Calculated properties

At the rev-vdW-DF2 level, the BH₂N(C(CH₃)(NCH(CH₃)₂))(CH(CH₃)₂)/Co(0001) adsorption system shows a d_min(B–Co), adsorbate B to surface Co of 2.05 Å, a d_min(H–Co), adsorbate H to surface Co of 1.70 Å, a d_min(N–Co), adsorbate N to surface Co of 2.04 Å, a B–H bond length in the adsorbate of 1.30 Å, a B–N bond length in the adsorbate of 1.50 Å and a longest intra-adsorbate N-C bond length of 1.51 Å.
According to rev-vdW-DF2, B adatom on Al/Co-terminated CoAl(110) has a d_min(B–Co), adsorbate B to surface Co of 1.82 Å and a d_min(B–Al), adsorbate B to surface Al of 2.31 Å.